Computed values

PBEsol predicts that a $\mathrm{Mn_{Ge}}$ center in GeS$_{2}$ (space group I$\bar{4}$2d) (1 in 10) has a total spin magnetic moment of the cell of 3 μB and a maximum spin magnetic moment on a single atom of 2.566 μB.
r²SCAN+rVV10 gives a $\mathrm{As_{S}}$ center (site 1 of 3) in HfSnS$_{3}$Se (space group P$\bar{1}$) (1 in 12) a total spin magnetic moment of the cell of 0.972 μB and a maximum spin magnetic moment on a single atom of 0.347 μB.
r²SCAN+rVV10 predicts that Ni substituting for Fe in H2FePO5 (space group C2/c) (1 in 4) (remark: not the ground state; doubtful: the cell isn't fully relaxed) has a total spin magnetic moment of the cell of 16 μB and a maximum spin magnetic moment on a single atom of 4.068 μB.
MS0 gives a neutral $\mathrm{Pd_{Sc}}$ center in ScPd$_{2}$Ni (space group P4/mmm) (32-atom cell) (remark: doubtful) a total spin magnetic moment of the cell of 6.76 μB.
HSE12 predicts that a neutral $\mathrm{Li_{i}}$ center in AmOCl (space group P4/nmm) (24-atom cell) has a total spin magnetic moment of the cell of 49 μB and a maximum spin magnetic moment on a single atom of 5.460 μB.
PBEsol gives a $\mathrm{Ir_{Rh}}$ center in RhCo$_{2}$Ni$_{3}$Al$_{6}$ (space group P4mm) (1 in 4) (remark: doubtful) a total spin magnetic moment of the cell of 1.171 μB.
r²SCAN+D3(BJ) predicts that a $\mathrm{Si_{O}}$ center (5-fold site) in Cd$_{2}$SnO$_{4}$ (space group Pbam) (1 in 16) (remark: doubtful: the moment doesn't fit the electron count, so bands are partly filled on this k-mesh) has a total spin magnetic moment of the cell of 1.5 μB and a maximum spin magnetic moment on a single atom of 0.420 μB.
LDA gives Ga substituting for Zn (site 1 of 3) in Cd2HgZn3S6 (space group P3m1) (1 in 12) (remark: doubtful) a total spin magnetic moment of the cell of 0.474 μB and a maximum spin magnetic moment on a single atom of 0.100 μB.